Computed values

At the r2SCAN+rVV10 level, a (103)-oriented tetragonal Zn₂TiO₄ surface shows a surface energy per unit area of 1.47 J/m^2.
At the DFT (r2SCAN) level, a (130)-oriented Mg₂Cu surface (No. 70) shows a surface energy per unit area of 1.11 J/m^2.